First-principles data

Crystal & System & Method & Remark & Length of the new As-O bond in the product [Å] \\
\hline
OH-terminated amorphous SiO2 (4.1 OH nm⁻²) & reaction O-H* + O-As(NMe2)2* → (O)2As(NMe2)* + HNMe2 (later ligand exchange; following O-H* + As(NMe2)3 → O-As(NMe2)2* + HNMe2; the grafted As is bonded to one O of the surface), 1.45 nm² supercell & r2SCAN+rVV10 & one patch of a glass that a learned potential made & 1.88 \\